DFT results

α-cristobalite SiO2(101) surface with 4.9 single silanol groups per nm², band of the rock of CH3 bonded to C (the higher in wavenumber of 2 such; 2 modes per cell) at the reacting site after the step O-H* + Hf(MeCp)2Me(OMe) → O-Hf(MeCp)2Me* + MeOH, 1.6 nm² cell by r²SCAN+rVV10 (remark: the product may have lower forms) -> relative contribution of the named vibration to the band 72 %